Simulation summary

compound & system & functional & remark & result \\
\hline
a free-standing (112) film of 8 cation layers cut from tetragonal (P42/nmc) Hf0.5Zr0.5O2 & indexed on a 3.6 × 3.6 × 5.2 Å cell, Hf and Zr in alternate planes, with 3 × (O replaced by NH) on each face per 37 Å² cell & one-shot HSE06 on r2SCAN+rVV10 orbitals and geometries & not checked against measurements; rough, as the bare film leaves this phase & reaction energy relative to the bare film per O replaced by NH, with NH$_{3}$ consumed and H$_{2}$O released (negative if favorable) 0.955 eV \\
Pca2_1 ZrO$_{2}$ (011) slab in vacuum (8 cation layers) & c as polar axis, N and F replacing O on the (+) and (−) surfaces respectively, 1 each per 38 Å² cell & r2SCAN+rVV10 & not checked against measurements; rough, as the bare film leaves this phase & energy change from the bare film (per pair of charges put on the faces, taking up HF and NH3 and giving off H2O, negative if favorable) 1.824 eV \\